Simulation summary

Task: estimate the HSE06 on r2SCAN geometries result for a Ga atom (bonded to 4 O; 3.31 Å from the defect) at an O vacancy (charge 0; the missing O was bonded to 2 In, 1 Ga and 1 Zn; nearest metals Ga at 1.5 Å, Zn at 2.2 Å, In at 2.3 Å, In at 2.8 Å and Ga at 3.3 Å) in non-crystalline InGaZnO4 formed by cooling at 270 kelvin per picosecond (remark: such values missed their lab check; a learned potential made the glass).
Answer: C_Q (e²qQ/h) of ⁷¹Ga 16.3 MHz